Calculated properties

Si(001)-2×1 with adsorbed H on all spectator sites, band of the symmetric stretch of H bonded to B and Si (mixed with the antisymmetric stretch of H bonded to B and Si; one mode per cell) at the reacting site after the step B2H6(g) → BH3* + BH3(g) (at the two atoms of one dimer (bare Si and bare Si)), 2.4 nm² cell by DFT (PBEsol) (remark: not checked against measurements; the product may have lower forms; rough, from few k-points) -> infrared intensity (per cell, summed over both in-plane directions) 150 km/mol